Calculated properties

α-cristobalite SiO2(101) with 4.9 single silanols per nm², band of the bend of OH bonded to Si (the lower in wavenumber of 2 such; one mode per cell) at the reacting site after the step O-HfI3* + H2S → O-HfI2(SH)* + HI (earlier: HfI4 binds at O-H and loses I as HI), 1.6 nm² cell by r2SCAN+rVV10 (remark: not checked against measurements; the product may have lower forms) -> absolute IR intensity A per cell (E-field perpendicular to the surface) 88 km/mol